DFT results

At the BEEF-vdW level, a hafnium atom occupying a zirconium lattice site (Hf_{Zr}) in Ga1 Pt1 Zr4 in I422, No. 97 (1 of 16 replaced) shows an average DOS within approximately ±0.4 eV of the Fermi level of 1.113 states/eV per atom.
According to optB88-vdW, Ba8 Bi5 Te1 in I-4, No. 82 has an average DOS within approximately ±0.4 eV of the Fermi level of 0.683 states/eV per atom.
According to r2SCAN, a zinc atom occupying an aluminum lattice site (Zn_{Al}) in ordered Sc2CuGa0.5Al0.5 in R-3m, No. 166 (1 of 4 replaced) has an average DOS within approximately ±0.4 eV of the Fermi level of 0.654 states/eV per atom.
According to MS2, a bismuth atom occupying a scandium lattice site (Bi_{Sc}) (next to 1 C, 1 N and 4 O) in C1 N1 O2 Sc4 in I4/mmm, No. 139 (1 of 16 replaced) has an average DOS within approximately ±0.4 eV of the Fermi level of 0.231 states/eV per atom.
According to rev-vdW-DF2, Nb3 S8 W1 in Cm, No. 8 has an average DOS within approximately ±0.4 eV of the Fermi level of 0.557 states/eV per atom.
According to PBEsol, a molybdenum atom occupying a scandium lattice site (Mo_{Sc}) (next to 3 C) in C3 O1 Sc8 in R-3m, No. 166 (1 of 16 replaced) has an average DOS within approximately ±0.4 eV of the Fermi level of 0.698 states/eV per atom.
According to r2SCAN, a neutral chromium monovacancy (V_{Cr}) (site 1 of 2) in Cr2 Ge1 Mn1 Se6 in R3, No. 146 (30 atoms/cell) has an average DOS within approximately ±0.4 eV of the Fermi level of 0.351 states/eV per atom, a spin polarization near the Fermi level of 34.81 %, a total spin magnetic moment of the cell of 24.64 μ_B and a largest atomic spin magnetic moment of 4.061 μ_B.
According to HSE06, Bi4 Co2 Hf3 Sc5 Zr4 in Amm2, No. 38 has an average DOS within approximately ±0.4 eV of the Fermi level of 0.516 states/eV per atom and a ΔE_mix vs. Amm2 Hf4Zr2CoBi2 and Amm2 Zr2Sc4CoBi2 of 26.62 meV per atom.